The (010) facet of SnGeO₄ [P2₁/c] (d_slab = 9.3 Å) was studied in PW91, where its calculated band gap Eg equals 1.79 eV.
Within HSE06@PBE, the (110) surface of rock-salt BaSe [Fm-3m] (9.3 Å film) is found to have a calculated band gap Eg of 2.81 eV. In the lab, bulk BaSe (Fm-3m) shows a band gap of 3.7 eV.
Sb substituting for Ge in LiGe2N3 [Cmc21] (1 in 12) was studied in PBEsol, where its cell spin magnetic moment equals 0.926 μB and its maximum local spin moment equals 0.165 μB.
Within r2SCAN+D4+SOC, the (101) facet of Cu₆Sr₂P₅ [I4/mmm] (d_slab = 8.1 Å) is found to have a work function φ of 4.22 eV.
Within r2SCAN, P substituting for Te in PtTe2 [P-3m1] (1 in 18) is found to have a DOS within ~0.4 eV of EF of 0.326 states/eV per atom.
Within rev-vdW-DF2, the (11-20) facet of Zn₃Hg₂S₅ [R3m] (d_slab = 3.9 Å) is found to have an electron affinity of 3.95 eV.
Within PBEsol, Sb(Se) in HgMg₂S₂Se [P3m1] (1-in-4 replacement) (remark: doubtful: the moment doesn't fit the electron count, so bands are partly filled on this k-mesh) is found to have a cell spin magnetic moment of 0.555 μB and a maximum local spin moment of 0.102 μB.
Within PBE, AlAgSSe [R3m] (with +3% equibiaxial strain parallel to (0001) in the ordered crystal's frame) is found to have a unit-cell parameter a of 4.208 Å and a c lattice constant of 19.56 Å.
The (010) facet of CuNbZrLi [Pmm2] (d_slab = 6.5 Å) was studied in r2SCAN, where its DOS within ~0.2 eV of EF equals 0.925 states/eV per atom.
Within revPBE, Mn(Li) in LiNa₂F₃ [P-3m1] (1-in-4 replacement) (remark: doubtful: the moment doesn't fit the electron count, so bands are partly filled on this k-mesh) is found to have a cell spin magnetic moment of 4.375 μB and a maximum local spin moment of 4.062 μB.
Within AM05, the (100) facet of HfO₂ [P4₂/nmc] (d_slab = 8.9 Å) is found to have an E_vac − E_VBM of 4.94 eV.
Within PBE, As(Se) in hexagonal FeSe [P6₃/mmc] (with 6.25% arsenic) is found to have a DOS within ~0.4 eV of EF of 1.112 states/eV per atom, a degree of spin polarisation around EF of -43.66 %, a cell spin magnetic moment of 36.68 μB and a maximum local spin moment of 2.413 μB.